compound & symmetry & theory & incompressibility [GPa] \\
\hline
CuF4Sr & Cmc2_1 & r²SCAN & 74 \\
Sr3GeBr2 & Immm & r2SCAN+rVV10 & 28 \\
TlSbF4 & P21/c & r²SCAN & 20 \\
Ir2SrZn3 & Cmcm & r²SCAN & 102 \\
C2H10Cr2N2O7 & C2/c & r2SCAN+U+rVV10 & 30 \\
Ag4SiTe5 & I4 & r2SCAN+rVV10 & 55 \\
CuPd6Ti & P4/mmm & r²SCAN & 186 \\
In(O2)F4 & C2/m & r2SCAN+rVV10 & 76 \\
Pd2Pt3Sr & P6/mmm & r²SCAN & 158 \\
BiIn2Mg9 & P4/mmm & r²SCAN & 44 \\
CuFO3Ru & P-1 & r²SCAN & 106 \\
CaMg6Y3 & P2_1/m & r²SCAN & 38 \\
Ta3W & P2/m & r²SCAN & 227 \\
Y2Pd3 & Immm & r²SCAN & 105 \\
YbBi2O4Br & P4/mmm & r²SCAN & 76 \\
Rh5GeB2 & Immm & r²SCAN & 233 \\